α-LiFeO2-type LiInO₂, +2% biaxial (001) strain at constant perpendicular cell length
functional: DFT-PBE
CBM effective mass: 0.29 mₑ